| Crystal | Symmetry | System | Functional | Result | experiment |
|---|---|---|---|---|---|
| RuPtSn2 | #164 | - | DFT (r2SCAN) | shear modulus of elasticity 50 GPa; Young's modulus (Y) 134 GPa | - |
| CaGe4O9 | C2 | (20-1) surface | DFT (r2SCAN) | surface energy γ 1.3 J/m² | - |
| NiAs-type rhodium monotelluride | - | (11-20) slab | DFT (r2SCAN) | surface energy γ 0.4 J/m² | - |
| Li4MgO3 | #60 | - | hybrid DFT (HSE06) | net magnetic moment μ 0.0 μB per atom | - |
| CaTa2O6 (calcium metatantalate) | #62 | - | hybrid DFT (HSE06) | calculated energy band gap 5.1 eV | CaTa2O6 (phase not stated): band gap 4.0 eV |
| TlCa16Si7O31F | #6 | - | PBE0 | formation energy -3.1 eV per atom | - |
| Rh5Cd2SiB2 | #127 | H in an interstitial position (H_{i}) | DFT (LDA) | interstitial hydrogen binding energy -0.63 eV; ΔV_rel(H_i) 3.8 Å3; change in the cell's net magnetic moment due to a single hydrogen interstitial 0.00 μ_B | - |
| KSr7V4O16TeI | #8 | - | DFT (r2SCAN) | net magnetic moment μ 0.0 μB per atom | - |